First-principles data

Within r²SCAN, Rb2Eu(CO3)2 in R-3m is found to have a magnitude of e²qQ/h at the Eu site of 10.5 MHz, a highest ν_NQR(Eu) of 3.16 MHz, a V_zz(C) of 2.94 ×10²¹ V/m², a quadrupole asymmetry parameter for carbon of 0.00, a V_zz(O) of 12.2 ×10²¹ V/m² and a quadrupole asymmetry parameter for oxygen of 0.98.

NbPd5Zn4 in P4/mmm was studied in r²SCAN, where its Pd–Zn nearest-neighbor distance equals 2.64 Å and its Nb–Pd nearest-neighbor distance equals 2.84 Å.

The 119Sn Mössbauer spectrum of Ca2Ru2SnSi in P4mm was studied in r²SCAN, where its Sn Mössbauer isomer shift with respect to CaSnO3 or SnO2 equals 1.67 mm/s, its ΔE_Q(Sn) equals 0.35 mm/s, its V_zz(Sn) equals -4.27 ×10²¹ V/m² and its quadrupole asymmetry parameter for tin equals 0.00.

Within r²SCAN, ZnTiN2 in I-42d is found to have an E(VB) − E(VB−1) of 0.44 eV.